crystal & symmetry & case & functional & result \\
\hline
BrNNi2 & #156 & at 15 GPa & PBEsol & change in volume -9.742 % \\
C3HfNbTa & #164 & ordered P-3m1 structure with 33% unlike-atom pairs & PBE & energy of formation -0.8 eV per atom \\
WVO4 & P21/c & no spin & LDA+U & calculated band gap 0.0 eV \\
Hg5S2SeTe2 & #107 & - & MACE-MPA-0 (machine-learned potential) & energy of formation 0.0 eV per atom \\